| compound | case | theory | Ce–O nearest-neighbour bond length for charge +2 [Å] | cerium displacement from the lattice site in the +2 charge state [Å] | Ce–O nearest-neighbour bond length for charge +1 [Å] | cerium displacement from the lattice site in the +1 charge state [Å] | Ce–O nearest-neighbour bond length for charge 0 [Å] | cerium displacement from the lattice site in the 0 charge state [Å] |
|---|---|---|---|---|---|---|---|---|
| wurtzite BeO | cerium-for-beryllium substitution (Ce_Be) | DFT (r2SCAN) | 2.04 | 0.02 | 2.12 | 0.04 | 2.14 | 0.12 |